Formula  Space group  Case  Theory  Remark  Result
Mg2Cs2Br3I3  P-6m2, hexagonal  neutral cesium vacancy defect (Vac_Cs) (site 2 of 2), supercell of 30 atoms  DFT (PBEsol)  doubtful: the moment doesn't fit the electron count, so bands are partly filled on this k-mesh  net spin magnetisation per cell 0.627 μ_B; largest on-site spin moment 0.047 μ_B
Ga3AlN4  Pm  Cd substituting for Ga (site 2 of 3), 1 in 12  DFT (PBEsol)  doubtful  net spin magnetisation per cell 0.438 μ_B; largest on-site spin moment 0.057 μ_B
Mo4S2AsTe5  P3m1, trigonal  widely separated impurity pair  r2SCAN meta-GGA  doubtful: the moment doesn't fit the electron count, so bands are partly filled on this k-mesh  net spin magnetisation per cell 1.062 μ_B; largest on-site spin moment 0.161 μ_B
SiGeC2  P-4m2, tetragonal  boron-for-carbon substitution (B_C) (next to 4 Si), site fraction 1/16  DFT (PBEsol)  doubtful  net spin magnetisation per cell 0.256 μ_B; largest on-site spin moment 0.056 μ_B
GaIn3Se3S  P3m1, trigonal  silicon-for-gallium substitution (Si_Ga), site fraction 1/4  rVV10  doubtful  net spin magnetisation per cell 0.187 μ_B; largest on-site spin moment 0.019 μ_B
TiZrBa2O6  Fm-3m, cubic  neutral titanium vacancy defect (Vac_Ti), supercell of 40 atoms  DFT (PBE)  doubtful: the moment doesn't fit the electron count, so bands are partly filled on this k-mesh  net spin magnetisation per cell 3.335 μ_B; largest on-site spin moment 0.397 μ_B
calcite-type GaBO3  -  neutral gallium vacancy defect (Vac_Ga), supercell of 40 atoms  DFT (PBEsol)  -  net spin magnetisation per cell 3 μ_B; largest on-site spin moment 0.191 μ_B
SrSe  Fm-3m, cubic  neutral strontium vacancy defect (Vac_Sr), supercell of 32 atoms  PBE0  doubtful  net spin magnetisation per cell 2 μ_B
In2Sc3N5  C2/m, monoclinic  neutral indium vacancy defect (Vac_In), supercell of 30 atoms  DFT (PBEsol)  doubtful: the moment doesn't fit the electron count, so bands are partly filled on this k-mesh  net spin magnetisation per cell 1.702 μ_B; largest on-site spin moment 0.149 μ_B
Zn2CdMg3O6  P3m1, trigonal  iron-for-zinc substitution (Fe_Zn) (site 2 of 2), site fraction 1/6  r2SCAN meta-GGA  doubtful: the moment doesn't fit the electron count, so bands are partly filled on this k-mesh  net spin magnetisation per cell 4.125 μ_B; largest on-site spin moment 3.733 μ_B
GeCS4  I-4, tetragonal  antimony-for-germanium substitution (Sb_Ge), site fraction 1/5  DFT-LDA  -  net spin magnetisation per cell 1 μ_B; largest on-site spin moment 0.175 μ_B
Mn3Zn2O8  P6_3mc, hexagonal  copper-for-zinc substitution (Cu_Zn) (6-fold site), site fraction 1/4  DFT (PBEsol)  -  net spin magnetisation per cell 17 μ_B; largest on-site spin moment 2.388 μ_B